Simulation summary

Compound	Space group	Case	Functional	Volume per atom [Å³/atom]
hexagonal CGa₂	P6₃/mmc	-	optB88-vdW	14
tetragonal BGa₂In₂Sb₅	I4̄m2	-	MACE-MPA-0 (machine-learned potential)	30
rhombohedral CrMo₄	R3̄m	-	HSE06 hybrid DFT	15
tetragonal Cd₂GeP₄Si	I4̄	-	r2SCAN meta-GGA	22
CsCl-type MgSc	-	-	TPSS	23
Ta2Ni4Al5Ge	I4/mmm	-	HSE06 hybrid DFT	13
monoclinic Ca₂CoLa₄Ni₃	Cm	-	HSE12s	27
tetragonal CaO₂Zn	P4̄m2	-	GGA-PBEsol	13
hexagonal Al₃As₂P	P6₃mc	-	GGA-PBEsol	22
Ag2HgGeTe4	I-4	+0.75% biaxial strain in the (001) plane	r²SCAN+D3(BJ)+SOC	32
tetragonal tungsten digermanide (WGe₂)	I4/mmm	+0.75% axial strain in the [100] direction	PET-OMAD-S (machine-learned potential)	15
trigonal Cd₃MgTe₄	P3m1	+2% axial strain in the [11̄00] direction	GGA-PBEsol	34